At the r2SCAN level, Zr3Ni3Sb4 (No. 220) shows a CBM effective mass of 0.50 m₀.

At the r²SCAN+rVV10 level, K2Zn2CrSe4 (No. 12) shows a CBM effective mass of 1.70 m₀.

According to r²SCAN+rVV10, C8H24Cl2CuN4O8 (No. 2) has a CBM effective mass of 34.00 m₀.

According to r2SCAN, SrCa3U2N6 (C2/m) has a CBM effective mass of 0.98 m₀.

At the r²SCAN+rVV10 level, SnGeS2 (Pm) shows a CBM effective mass of 0.32 m₀.

At the r2SCAN level, Al2O3 (No. 160) shows a CBM effective mass of 0.39 m₀.

At the r2SCAN level, NaTm(SeO4)2 (No. 2) shows a CBM effective mass of 0.57 m₀.

At the r²SCAN+rVV10 level, C7H10F6O4 (No. 15) shows a CBM effective mass of 1.50 m₀.

According to r²SCAN+rVV10, Sr3Ce2PuAs6 (No. 12) has a CBM effective mass of 39.00 m₀.

At the r²SCAN+rVV10 level, K2TiBr2Cl4 (No. 139) shows a CBM effective mass of 2.70 m₀.

According to r²SCAN+rVV10, In3(BF4)F2 (No. 63) has a CBM effective mass of 0.77 m₀.

According to r2SCAN, RaPd2S4 (No. 11) has a CBM effective mass of 0.97 m₀.

According to r²SCAN+rVV10, C11H7ClFN3O (No. 2) has a CBM effective mass of 9.70 m₀.

According to r2SCAN, Ca2(PO4)Br (No. 57) has a CBM effective mass of 0.51 m₀.

At the r²SCAN+rVV10 level, K3PmHo2Se6 (No. 12) shows a CBM effective mass of 0.52 m₀.

According to r2SCAN, Dy3NSe3 (No. 62) has a CBM effective mass of 0.48 m₀.

At the r²SCAN+U level, Cu2CoSeO6 (No. 2) shows a CBM effective mass of 4.80 m₀.

At the r²SCAN+rVV10 level, Rb5SbO4Cl2 (No. 38) shows a CBM effective mass of 0.56 m₀.

At the r²SCAN+rVV10 level, DyPSeS3 (No. 2) shows a CBM effective mass of 0.96 m₀.

At the r2SCAN level, α-Zn2V2O7 (C2/c) shows a CBM effective mass of 3.00 m₀.

At the r²SCAN+rVV10 level, Ag2Al2Te3Se (C2) shows a CBM effective mass of 0.16 m₀.

At the r²SCAN+rVV10 level, Cs2PuAs2O6 (No. 12) shows a CBM effective mass of 8.00 m₀.

According to r2SCAN, KVO2(SO4)·3H2O (No. 4) has a CBM effective mass of 5.90 m₀.

At the r2SCAN level, K2YNb5O15 (Cmmm) shows a CBM effective mass of 0.63 m₀.

At the r²SCAN+rVV10 level, TlInGa2Cl8 (No. 147) shows a CBM effective mass of 1.40 m₀.

According to r2SCAN, ordered K0.5Na0.5PbF3 (No. 14) has a CBM effective mass of 0.81 m₀.

At the r²SCAN+rVV10 level, Cs3ScNp2Se6 (C2/m) shows a CBM effective mass of 0.43 m₀.

At the r2SCAN level, Na2Ca3Si3O10 (C2/c) shows a CBM effective mass of 0.50 m₀.

According to r2SCAN, InGaHfF6 (No. 5) has a CBM effective mass of 1.60 m₀.

According to r²SCAN+rVV10, CsNaLiP (No. 160) has a CBM effective mass of 0.22 m₀.

At the HSE06 + SOC level, CaPd3O4 (Pm-3n) shows a CBM effective mass of 0.50 m₀.

According to r²SCAN+rVV10, Ba5InTe6 (No. 12) has a CBM effective mass of 11.00 m₀.